Simulation summary

| Formula | Case | Functional | Remark | Interfacial Zr–Mo contact density (Zr in the film, Mo in the electrode) [per nm²] | Shortest contact distance between film Zr and electrode Mo atoms [Å] | Average Zr–Mo contact length (Zr in the film, Mo in the electrode) [Å] |
|---|---|---|---|---|---|---|
| polar Pca2_1 Hf0.5Zr0.5O2(001) slab between the (110) faces of two molybdenum electrodes shorted together | 8 cation planes thick, ordered alloy, bcc Mo strained to fit the film, abrupt single-domain model, polarization counted from cubic fluorite, with 1/2 O removed for each outermost cation at its top interface, polarized away from the top interface, at the interface that the polarization points away from | r²SCAN+rVV10 | not checked against measurements | 12.6 | 2.94 | 3.26 |